DFT results

| compound | system | functional | remark | adsorbate O–H bond length [Å] |
|---|---|---|---|---|
| CH2CH2OH adsorbed on Mo(110) already carrying 5.3 Br adatoms per square nanometre | 1.12 nm² cell | rev-vdW-DF2 | the layer rearranges into a higher form than its reference, and a lower one may exist | 0.98 |